First-principles data

rev-vdW-DF2 gives the splitting of surface-bound CH3CH2I into surface-bound CH3CHI and H on the rhodium (111) surface already carrying 1.9 ethylcyclopentadienyl ligands per square nanometer (1.57 nm² cell) (remark: not checked against measurements) a ΔE_rxn (species adsorbed separately) of 0.35 eV.
rev-vdW-DF2 predicts that the reaction of adsorbed Hf(NH3)Br4 to give adsorbed Hf(HBr)(NH2)Br3 on a slab of HfN(100) terminated by Hf/N (remark: this method puts whole depositions too far uphill) has a ΔE_rxn (species adsorbed separately) of 1.51 eV.
rev-vdW-DF2 on r²SCAN+rVV10 geometries predicts that one CH4 molecule in amorphous GeSe2 (at one cell's bottleneck, centred 1.84 Å from the nearest atom of the undisturbed glass, closest contact H to Se 2.52 Å) (remark: not checked against measurements; a learned potential made the glass; the gas only turns or shifts at the saddle; the barrier is only a lower bound for its path; a lower path may be missing) has an E_TS − E_gas for permeation (TS: highest point of the easiest path through the glass, gas: free-gas reference state) of 0.92 eV.
ωB97X-D3(BJ) predicts that the reactant complex of the gas-phase abstraction Ir(acac)3 + OH → Ir(CH3C(O)CHC(CH2)O)(acac)2 + H2O (doublet; acac: acetylacetonate) has an entropy relative to the separated reactants at 298 K and 1 bar of -122.1 J/(mol K), a C–O distance for the extra bond between the two reactants of 2.33 Å, a Mayer bond index of the additional C–O bond joining the two reactants of 0.22, a q_Hirshfeld (first reactant fragment) of 0.17 e and a N_α − N_β on the first reactant fragment of 0.23.
PBEsol ΔSCF on r²SCAN+rVV10 geometries predicts that an F atom (bonded to W; F-W 1.87 Å) of intact adsorbed WF6 on clean Al(111) (coverage 0.91 per nm²) (remark: not checked against measurements; partly dissociated, with a bond stretched by over 18%; at best metastable, as a reacted form is lower) has a F 1s binding energy shift relative to F bonded to W in gas-phase WF6 (work function of the adsorbate-free surface added) of -5.01 eV.
PBEsol on HSE06 geometries predicts that a Ti-for-Zr substitution paired with a Si-for-Zr substitution in monoclinic zirconium dioxide (P21/c) (charge +1, spin 1/2, about C1 symmetry, nucleus: Si with 4 O at 1.64 to 1.68 Å, part of the defect, 2.83 Å from the atom with the most spin) (remark: a lower, rearranged state exists; the isotropic part lacks core polarization) has a Si-29 contact hyperfine constant of 17.3 MHz and an anisotropic part b of the silicon-29 hyperfine interaction (where A∥ = a + 2b) of 0.77 MHz.
HSE predicts that a substitutional Sn dopant paired with a substitutional O dopant in cubic diamond (carbon) (in its lowest form at each charge) has a (0/1+) level relative to the valence band maximum of 1.53 eV, a pressure coefficient of the (+1/0) transition level relative to the valence band maximum of -2 meV/GPa and a pressure derivative of the (+1/0) level depth below the conduction-band minimum of 7 meV/GPa.
BEEF-vdW on rescaled rev-vdW-DF2 geometries gives subsurface interstitial P in stepped Ir(211) (1.4 P atoms/nm², most stable site up to 2.15 Å deep) (remark: the same calculation in rev-vdW-DF2 missed its lab check on pure metals; a host atom moved far off its site; metastable, as a structure with a displaced host atom lies lower) an E_abs = E(host + P) − E(host) − [E(PH3, gas) − 3/2 E(H2, gas)] of 0.01 eV and an E_rel with respect to P_ads of 2.56 eV.
HISS predicts that a N-for-O substitution in bixbyite indium(III) oxide (Ia-3) (net spin 2 μB at charge +3 and 1 μB at charge +2) (remark: such barriers missed their lab check, and real ones can be far lower) has an activation barrier for capture of an electron at charge +3, Marcus model of 0.01 eV.
r²SCAN on r²SCAN+rVV10 geometries gives a surface Pt atom (bonded to O and 9 Pt, and to C of the adsorbate; 0.9 Å below the adsorbate-free surface's top heavy atom) beside the adsorbed product of the step Ru(dmbd)(CO)3 → C9H9O3Ru* + H* (Ru(dmbd)(CO)3 dissociates at a C-H bond of one of the diene's methyls; dmbd = 2,3-dimethylbutadiene) on Pt(111), with a quarter layer of O in fcc hollows (2×2) (coverage 0.94 per nm²) (remark: the program warned about the relaxation's electronic state; the product may have lower forms) a ground-state Bader charge of Pt of 0.23 e and a QTAIM charge of Pt in the presence of the core hole, including the hole's charge of 0.25 e.
HISS gives interstitial H paired with a C-for-O substitution in HZO (Pc) (on the O site with 2 Hf + 2 Zr neighbours at a mean 2.19 Å, net spin 1 μB at charge 0 and 0 μB at charge -1, in a metastable form at charge 0) (remark: one charge is never the lowest (negative U); the host also self-traps holes; from an extrapolated curve; such barriers missed their lab check, and real ones can be far lower) a classical barrier to hole trapping by the defect in charge state -1, from configuration-coordinate curves of 1.20 eV.
LAK on r²SCAN geometries gives an In atom (neighbours O at 2.09, 2.12, 2.21, 2.33 and 2.45 Å; H at 1.85 Å; nearest metal Zn at 3.10 Å; 1.85 Å from the defect) at interstitial H (charge -1; as H on metal; nearest metals In at 1.9 Å, In at 1.9 Å, Zn at 2.3 Å, In at 2.7 Å and Ga at 3.3 Å) in amorphous In-Ga-Zn oxide (In:Ga:Zn = 3:2:1) (remark: such values missed their lab check, which had only other elements; a learned potential made the glass; usually not the lowest form at this charge) a ¹¹⁵In nuclear quadrupole coupling constant (C_Q) of -298 MHz and a η_Q of 0.24.
HSE gives diffusion of the O self-interstitial along the (120) twin boundary in monoclinic HfO2 (charge -2) (remark: the same calculation in r2SCAN missed its lab check; no finite-size charge correction) an activation energy for migration along [001] of 0.32 eV.
rev-vdW-DF2 predicts that an ordered monolayer of the carboxylic acid C5H10O2 (R-COOH → RCOO* + H*, R = butyl, H* on a surface anion) on clean rutile TiO2 (110) surface (remark: not checked against measurements; sensitive to the slab's thickness; a small difference, which magnifies errors; at one density or more, protons moved, so the layer isn't quite the equation's product) has an energy change per molecule added on taking the packing density from 2.61 to 3.49 per nm² (negative if energy is released) of -1.3 eV.
r²SCAN predicts that Mn diffusion via vacancies in hexagonal molybdenum phosphide (P-6m2) (on Mo's site, paired with a vacancy of Mo) (remark: this method missed its lab check) has an activation energy of diffusion at a fixed vacancy concentration of 3.73 eV.
r²SCAN+rVV10 predicts that the antipolar Pbca phase of ZrO2 with Ho substituted on 12.5% of the cation sites and 3.12% of the O sites vacant for charge compensation (stress-free, one quasi-random Zr28Ho4O62 cell) has a Bader charge of Ho (average) of 2.21 e, a Bader charge of Zr (average) of 2.68 e and a Bader charge of O (average) of -1.35 e.